Computed values

r2SCAN+rVV10 predicts that Sc<sub>5</sub>MgSb<sub>6</sub> [No. 12] has an electronic DOS at the Fermi energy of 0.21 per eV per atom.

r2SCAN predicts that LaNiCu<sub>2</sub>Zn [No. 44] has an electronic DOS at the Fermi energy of 0.50 per eV per atom.

r2SCAN gives NbVAu [No. 2] an electronic DOS at the Fermi energy of 0.76 per eV per atom.

r2SCAN gives Sc<sub>4</sub>Rh<sub>2</sub>PtAu [No. 166] an electronic DOS at the Fermi energy of 0.53 per eV per atom.

r2SCAN predicts that Hf<sub>6</sub>FeRh<sub>5</sub> [No. 65] has an electronic DOS at the Fermi energy of 0.69 per eV per atom.

r2SCAN predicts that Sc<sub>2</sub>Zr<sub>2</sub>Zn [No. 139] has an electronic DOS at the Fermi energy of 1.03 per eV per atom.

r2SCAN gives AuIn [No. 63] an electronic DOS at the Fermi energy of 0.29 per eV per atom.

r2SCAN predicts that Sr<sub>2</sub>Ir<sub>3</sub> [No. 64] has an electronic DOS at the Fermi energy of 0.55 per eV per atom.

r2SCAN gives Ca<sub>2</sub>InSn [No. 225] an electronic DOS at the Fermi energy of 0.53 per eV per atom.

r2SCAN gives RbMn<sub>5</sub>Se<sub>8</sub> [No. 12] an electronic DOS at the Fermi energy of 0.45 per eV per atom.

r2SCAN gives Sr<sub>2</sub>MgCu<sub>3</sub>As<sub>4</sub> [No. 115] an electronic DOS at the Fermi energy of 0.14 per eV per atom.

r2SCAN gives Pd5B [Cm] an electronic DOS at the Fermi energy of 0.56 per eV per atom.

r2SCAN gives YMo<sub>2</sub>Fe<sub>5</sub>Co<sub>5</sub> [No. 2] an electronic DOS at the Fermi energy of 0.82 per eV per atom.

r2SCAN predicts that HfAg4Zn5 [P4/mmm] has an electronic DOS at the Fermi energy of 0.33 per eV per atom.

r2SCAN gives Nb<sub>3</sub>Mo<sub>2</sub>Fe [No. 65] an electronic DOS at the Fermi energy of 0.62 per eV per atom.

r2SCAN gives HoSnGe [No. 63] an electronic DOS at the Fermi energy of 0.39 per eV per atom.

r2SCAN predicts that Mg<sub>4</sub>AuGa<sub>3</sub> [No. 123] has an electronic DOS at the Fermi energy of 0.29 per eV per atom.

r2SCAN gives Ta<sub>2</sub>Nb<sub>4</sub>Au<sub>3</sub>C<sub>3</sub> [No. 15] an electronic DOS at the Fermi energy of 0.50 per eV per atom.

r2SCAN gives La<sub>5</sub>Ni<sub>2</sub>Au<sub>2</sub> [No. 64] an electronic DOS at the Fermi energy of 1.00 per eV per atom.

r2SCAN predicts that LaCuSn<sub>3</sub> [No. 65] has an electronic DOS at the Fermi energy of 0.34 per eV per atom.

r2SCAN predicts that LaSc<sub>2</sub>Rh [No. 123] has an electronic DOS at the Fermi energy of 1.10 per eV per atom.

r2SCAN gives CaAu<sub>8</sub>In<sub>3</sub> [No. 160] an electronic DOS at the Fermi energy of 0.50 per eV per atom.

r2SCAN predicts that Sr2RhAuAl4 [Amm2] has an electronic DOS at the Fermi energy of 0.43 per eV per atom.

r2SCAN predicts that MgNiPdIn [F-43m] has an electronic DOS at the Fermi energy of 0.47 per eV per atom.

r2SCAN+rVV10 predicts that CuV<sub>2</sub>Te<sub>4</sub> [No. 227] has an electronic DOS at the Fermi energy of 0.52 per eV per atom.

r2SCAN gives Nb<sub>6</sub>InSn [No. 38] an electronic DOS at the Fermi energy of 0.72 per eV per atom.

r2SCAN predicts that RuRhGaSn [No. 216] has an electronic DOS at the Fermi energy of 0.36 per eV per atom.

r2SCAN+rVV10 gives Ca<sub>6</sub>IrSb<sub>2</sub> [No. 189] an electronic DOS at the Fermi energy of 0.42 per eV per atom.

r2SCAN gives In5Ga7 [P1] an electronic DOS at the Fermi energy of 0.35 per eV per atom.

r2SCAN predicts that LaRuPd<sub>2</sub>Ga<sub>4</sub> [No. 166] has an electronic DOS at the Fermi energy of 0.42 per eV per atom.

r2SCAN gives Ag3Al5 [Amm2] an electronic DOS at the Fermi energy of 0.31 per eV per atom.

r2SCAN predicts that Sc<sub>4</sub>CoNi<sub>2</sub>Pd [No. 166] has an electronic DOS at the Fermi energy of 0.49 per eV per atom.